First-principles data

At the HISS level, hydrogen interstitial (H_i) in low-density amorphous InGaZnO4, density 5.24 g/cc (model 6 (168 atoms/cell), Fermi level at EC, reservoir ½H2) (remark: a learned potential made the glass; not checked against measurements; includes a lasting rearrangement of the glass) shows a formation energy E_f at the most favorable site for OH with two neighboring trapped electrons at charge -1 of -0.53 eV.

At the LAK ΔSCF on r²SCAN geometries level, an O atom (neighbours Ga at 1.83 Å (which has 4 O), Zn at 1.97 Å (5 O), In at 2.05 Å (5 O); 3.6 Å from the defect) at an O vacancy (charge 0; the missing O was bonded to 2 Ga and 2 Zn; nearest metals Ga at 1.3 Å, Zn at 1.8 Å, Zn at 2.0 Å, Ga at 2.4 Å and Ga at 3.2 Å) in amorphous In-Ga-Zn oxide (In:Ga:Zn = 1:2:1) (remark: not checked against measurements; a learned potential made the glass; includes a lasting rearrangement of the glass) shows an O 1s XPS binding energy shift vs. the mean over O atoms in the defect-free film of 0.22 eV.

At the HSE06 on r²SCAN geometries level, an O atom (of a hydroxyl; neighbours In at 2.12 Å (which has 4 O), In at 2.32 Å (5 O), In at 2.60 Å (6 O); H at 0.973 Å; 0.97 Å from the defect) at interstitial H (charge +1; as a hydroxyl; nearest metals In at 2.5 Å, In at 2.7 Å, In at 2.8 Å, Zn at 2.9 Å and Zn at 3.1 Å) in amorphous In-Ga-Zn oxide (In:Ga:Zn = 2:1:3) (remark: such values missed their lab check; a learned potential made the glass) shows a ¹⁷O QCC (C_Q) of -5.80 MHz and a quadrupolar asymmetry parameter ηQ of 0.85.

According to hybrid DFT (HSE06), a complex of one oxygen vacancy and 2 hydrogen atoms near the interface of Al2O3 on GaN(0001) (depth 1.1 Å in a-Al2O3 from interface 1 with the Ga face (0001) of GaN) (remark: one site in one model; shallow levels aren't counted; the passivant doesn't stay bonded at the defect; includes a wider rearrangement of the stack) has a lowest-energy charge state with the Fermi level at the GaN valence band edge of 4 e and a thermodynamically stable charge state at EF = E_CBM in GaN of 0.00 e.

At the rev-vdW-DF2 level, the band of the bend of SiH bonded to Ge and two Si (mixed with the bend of SiH bonded to three Si; 3 modes per cell) beside the reacting site before the step SiH2Cl2(g) → SiHCl2* + H* (at two bonded surface atoms (bare Ge and bare Ge)) on otherwise H-terminated Si(110) (cell area 1.3 nm²) (remark: not checked against measurements) shows an infrared band strength per cell for out-of-plane polarisation of 2.6 km/mol.

According to DFT (r2SCAN), Si3Ge (P-4m2) with Al on 0.521% of the Si sites (1.9×10²⁰ cm⁻³) (ordered alloy, periodic array of neutral dopants, site beside 2 Si and 2 Ge, at the undoped r2SCAN lattice, site symmetry mm2, no spin-orbit coupling) (remark: not checked against measurements; another form is close in energy, and other methods may prefer it) has a Fermi energy measured down from the top of the valence band in the dopant-free host with as many holes and a uniform neutralizing background of 0.124 eV.

At the harmonic transition-state theory on RPBE//rev-vdW-DF2 level, the reaction AlH(Me-amd)* → AlH* + Me-amd* on Al-terminated Ni2Al3(10-11) (Me-amd: N,N'-dimethylacetamidinate) shows a log10(kf/s⁻¹) at 200 °C of 8.4, a log10(kf/s⁻¹) at 300 °C of 9.4, a log10(kf/s⁻¹) at 400 °C of 10.2 and a log10 of the reverse rate constant in s⁻¹ at 300 °C, per site at unit coverages of 3.4.

At the ωB97M-V/C-PCM//B3LYP-D4 level, the aqueous reaction of water with the SiO2 model cluster Si(OH)2F-OSiH3 that breaks the Si–O bond (no further explicit solvent waters, etchant at 1 M, associative alternative path, not the lowest located) (remark: this method missed its lab check) shows a Gibbs free energy barrier at 25 °C (largest rise from the reactants or any preceding minimum) of 127.1 kJ mol⁻¹.

According to RPBE on r²SCAN geometries, an extra W atom in amorphous Ta39Al14N47 (relaxed from the largest voids, mean over sites) (remark: the same calculation in r2SCAN missed its lab check; a learned potential made the glass; single hops understate the barrier to diffusion) has a lowest barrier for a single hop of 1.27 eV and a saddle-point solution energy of the lowest-barrier hop vs. bulk W of 3.60 eV.

At the DLPNO-CCSD(T)/CBS//B3LYP-D4 plus ωB97M-V/SMD solvation level, the reaction between SiF3(Si(GeH3)(SiH3)2) and H2O2 forming SiF3(OSi(GeH3)(SiH3)2) and H2O in aqueous solution (1 M in pure H2O, no dissociation, no explicit solvent waters) (remark: checked against only a few measurements) shows a ΔG at 25 °C of -511.3 kJ mol⁻¹.

According to DFT-PBEsol, polar Pca2₁ Hf0.5Zr0.5O2 with cation-site fractions of 3.12% Ca and 3.12% W (σ = 0, Hf15Zr15CaWO64 SQS (one configuration), monodomain, direction 1 = longest axis, direction 3 = +P defined from the fluorite structure) (remark: not checked against measurements) has a d33 of -2.2 pm/V, a d31 of -3.9 pm/V, a d32 of -2.2 pm/V, a d15 of -3.4 pm/V, a d24 of 8.6 pm/V and a d33,f (clamped film, along c) of -4.14 pm/V.

According to dielectric-dependent range-separated hybrid r²SCAN, an interstitial atom of H sitting inside the free-standing GaS monolayer (remark: one charge is never the lowest in HSE06 (negative U); such values missed their lab check) has a (+1/0) level relative to the valence band maximum of 2.63 eV, a (+1/0) level's depth below the conduction band minimum of 1.66 eV, an ε(+1/0) vs. vacuum of -4.70 eV, a (0/-1) level relative to the valence band maximum of 2.21 eV, a (0/-1) level's depth below the conduction band minimum of 2.08 eV and an ε(0/-1) vs. vacuum of -5.13 eV.

At the DFT-PBEsol level, a periodically ordered alloy containing 1 Be_Mo per 16 Mo lattice sites in Mo in #229 (neutral Mo15Be supercell, space group Pm-3m, uniaxial tension along [100], transverse stresses relaxed) (remark: not checked against measurements; earlier instabilities weren't tested) shows a theoretical tensile strength, taken at the first true-stress peak of 25.4 GPa, an engineering strain at the peak of the tensile stress–strain curve of 12.5 % and a change in ideal tensile strength relative to the pure host of -15.5 %.

At the r²SCAN+rVV10 level, a Na atom occupying an Al lattice site in ordered Ga0.5Al0.5Sb in #115 (atomically ordered alloy) shows an unpaired-electron count n_unp at a net charge of 0 of 0.0, an unpaired-electron count n_unp at a net charge of -1 of 1, an unpaired-electron count n_unp at a net charge of -2 of 0.0 and a local magnetic moment on the Na atom in charge state -1, within its PAW sphere of 0.01 μB.

According to HSE06 on r²SCAN+rVV10 geometries, a parallel-stacked CdCl2 (top)/SnSe2 (bottom) bilayer in the AbC BcA configuration (stacking sequence read from the bottom up, capital letters denote anions, lattice-matched by strain) (remark: not checked against measurements) has a calculated energy band gap of 1.46 eV.

According to harmonic transition-state theory on RPBE//rev-vdW-DF2, the reaction Al(CH3CH(CH2)CH3)2(Me-amd)* → Al(CH3CH(CH2)CH3)(Me-amd)* + CH3CH(CH2)CH3* on Al/Ru-terminated RuAl(110) (Me-amd: N,N'-dimethylacetamidinate) (remark: the reactant is unbound in this method, so this means little) has a log10(kf/s⁻¹) at 200 °C of 6.8, a log10(kf/s⁻¹) at 300 °C of 7.7 and a log10(kf/s⁻¹) at 400 °C of 8.4.

At the optB88-vdW//rev-vdW-DF2 level, the reaction cyclo[C(CH2CH2)CHCHCHCH]* + O* → cyclo[C(CH2CH)CHCHCHCH]* + OH* on Ir(100) (remark: the same calculation in rev-vdW-DF2 missed its lab check; a lower minimum lies just before the saddle) shows an activation energy Ea (reference: reactants adsorbed separately) of 0.80 eV.

According to PBEsol ΔSCF on HSE06 geometries, a Hf atom (bonded to 6 O at 1.96 to 2.81 Å and 1 H at 1.99 Å; bonded to the added H; 1.2 Å into the orthorhombic Hf0.5Zr0.5O2 from the interface) at an O vacancy with added 2 H (charge +2; 0.7 Å into the amorphous SiO2 from the interface) in a stack of o-phase Hf0.5Zr0.5O2(100) on an amorphous SiO2 layer (remark: atoms' shifts narrowly missed their lab check; one small model of the interface; the alloy is an ordered stand-in; includes a wider rearrangement of the stack; the frozen core made Hf's shifts 21% too large in test molecules) has a Hf 4f core-level shift relative to the same atom in the defect-free structure of 0.21 eV, an initial-state Hf 4f binding energy shift relative to the same atom in the defect-free structure of 0.33 eV and a final-state (screening) contribution to the Hf 4f binding energy shift relative to the same atom in the defect-free structure of -0.12 eV.

According to r²SCAN on HSE06 geometries, Al on Hf's site next to interstitial Cu in monoclinic HfO2 in P21/c (charge +3, spin 1/2, about C1 symmetry, nucleus: O with 1 Cu at 1.80 Å, 1 Al at 2.18 Å and 2 Hf at 2.23 to 2.36 Å, 2.61 Å from the atom with the most spin) (remark: in a test radical the isotropic part was over 25% off the all-electron value) has an a_iso(¹⁷O) of -5.35 MHz and a ¹⁷O dipolar hyperfine coupling T (A∥ = a_iso + 2T) of -6.08 MHz.

According to RPBE, an isolated Ag adatom on Ti(0001) under 3% biaxial compressive strain (remark: not checked against measurements; a barrier under about 0.01 eV isn't resolved; the program warned about an electronic state; the clean slab's structure differs between functionals) has an adatom migration barrier for hopping in the most favorable direction of 0.005 eV.

At the RPBE ΔSCF on r²SCAN+rVV10 geometries level, a surface Co atom (bonded to 9 Co, and to Br and Hf of the adsorbate; 0.1 Å above the adsorbate-free surface's top heavy atom; one of 2 alike) beside intact adsorbed HfBr4 on bare Co(0001) surface (areal coverage of 1.19 per square nanometer) (remark: its lab check passed, but had no case like this; its calibration, in a metal, may not carry over; about the mean of a spin-split line) shows a Co 2p3/2 BE (vs. EF, one-point calibration to experiment) of 778.12 eV.

At the HSE06 ΔSCF on r²SCAN geometries level, Be on C's site next to O on C's site in C in Fd-3m (charge 0, atom: O with 3 C at 1.59 to 1.60 Å and 1 Be at 1.68 Å, part of the defect) (remark: such values missed their lab check; one k-point can split like atoms by about 0.3 eV) shows an O 1s core-level binding energy shift relative to interstitial O in charge state 0 of 3.20 eV.

At the ωB97M-V/C-PCM//B3LYP-D4 level, the aqueous cleavage of the Si-C bond of Si(OH)2-CH2 in the ring Si(OH)2CH2(SiH2CH2) (a cluster model of SiC or SiCO) by F⁻ (3 further explicit waters, etchant at 1 mol/L, associative path) (remark: this method missed its lab check) shows a Gibbs free energy barrier at 25 °C (largest rise from the reactants or any preceding minimum) of 64.1 kJ mol⁻¹ and a base-10 logarithm of the per-bond Eyring rate in s⁻¹ at 25 °C and an etchant concentration of 1 mol L⁻¹ of 1.6.

According to r²SCAN+rVV10//rev-vdW-DF2, atomic I adsorbed on Ru/Si-terminated CsCl-type RuSi(110) precovered with 14.4 Si per nm² (surface cell area 0.97 nm²) (remark: the same calculation in rev-vdW-DF2 missed its lab check on clean surfaces; the surface itself rearranges) has an E_ads (negative if bound) of -2.38 eV and a change in adsorption energy relative to the clean surface (positive = weaker binding) of 0.40 eV.

At the hybrid DFT (HSE06) level, Ru on Mg's site in MgZnSe2 in P-4m2 (an ordered alloy) shows a shortest Ru–Se separation, defect charge +2 of 2.36 angstrom, an off-center displacement of Ru (charge state +2) of 0.01 angstrom, a shortest Ru–Se separation, defect charge +1 of 2.41 angstrom, an off-center displacement of Ru (charge state +1) of 0.04 angstrom, a shortest Ru–Se separation, defect charge 0 of 2.53 angstrom and an off-center displacement of Ru (charge state 0) of 0.00 angstrom.

According to PBEsol + harmonic transition-state theory on rescaled r²SCAN geometries and vibrations, Cl hopping between interstitial positions in Au in #225 (remark: not checked against measurements; the small cell strains the interstitial, raising its energy; the small cell strains the saddle, raising its energy; the barrier differs much at the rougher settings that chose the path; most of the impurity would be trapped at vacancies, so a measured diffusivity would be lower) has a log₁₀ D (D in m²/s) at 100 °C of -12.3, a log₁₀ D (D in m²/s) at 400 °C of -9.5, a log₁₀ D (D in m²/s) at 800 °C of -8.2, an effective activation energy of diffusivity, −kB d(ln D)/d(1/T), at 400 °C of 0.47 eV and a log10 D0 (D0 in m²/s, T = 400 °C) of -5.9.

According to ωB97M-V/SMD//B3LYP-D4 with no outer waters, the aqueous conversion of [MoO3(C6H5O3)(H2O)]⁻ (distorted octahedral, singlet, ligand bound by 1 carbonyl O and 1 phenolic O) to [MoO3(C6H5O3)]⁻ (trigonal bipyramidal, singlet, ligand bound by 1 carbonyl O and 1 phenolic O) (balanced by liquid water; ligand, in any protonation state: maltolate) (remark: not checked against measurements) has a standard Gibbs free energy change at 25 °C of -10.6 kJ mol⁻¹.

According to DFT (r2SCAN), Sc migration by the vacancy mechanism in HfC in Fm-3m (on Hf's site, paired with a vacancy of Hf) (remark: not checked against measurements) has a solute–vacancy binding energy (positive = attractive) of 0.57 eV.

According to HSE06 ΔSCF, an O atom (bonded to 1 H at 0.97 Å and 2 Si at 1.74 to 1.75 Å; bonded to the added H; 3.3 Å into the amorphous SiO2 from the interface) at interstitial H (charge +1; 3.1 Å into the amorphous SiO2 from the interface) in a stack of nitrided SiO2/4H-SiC(11-20) (remark: atoms' shifts narrowly missed their lab check; one small model of the interface) has an O 1s core-level shift relative to the same atom in the defect-free structure of 4.28 eV.

According to RPBE, Mo-for-W substitution at the (114)[1-10] symmetric tilt grain boundary in WSi2 with the C11b structure (area per solute atom of 0.82 nm²) (remark: not checked against measurements) has a ΔW_sep per solute atom (Rice-Wang), solute at the most stable site of either fracture surface, negative for embrittlement of 0.00 eV.

According to hybrid DFT (HSE06), N at an interstitial site in wurtzite ZnO (charge 0, spin 1/2, about Cs symmetry, nucleus: O with 4 Zn at 1.95 to 1.98 Å, 2.99 Å from the atom with the most spin, mean of 2 alike) has an a_iso(¹⁷O) of -5.10 MHz, a ¹⁷O dipolar hyperfine coupling T (A∥ = a_iso + 2T) of -1.40 MHz, a CQ(¹⁷O) of 1.15 MHz, an electric field gradient asymmetry parameter of 0.57, a spin density integrated over the atom's Voronoi cell of 0.007 electrons and a PAW-sphere s spin population of the atom of 0.001 electrons.

According to RPBE + harmonic transition-state theory on rescaled r²SCAN geometries and vibrations, C hopping between interstitial positions in titanium aluminum nitride (TiAlN2) in #141 (C on the N site with that atom kicked out in the ground state, along the fastest diffusion direction, in the (001) plane) (remark: not checked against measurements; most of the impurity would be trapped at vacancies, so a measured diffusivity would be lower) has a log₁₀ D (D in m²/s) at 100 °C of -31.5, a log₁₀ D (D in m²/s) at 400 °C of -20.5, a log₁₀ D (D in m²/s) at 800 °C of -15.4, an effective activation energy of diffusivity, −kB d(ln D)/d(1/T), at 400 °C of 1.83 eV and a log10 D0 (D0 in m²/s, T = 400 °C) of -6.8.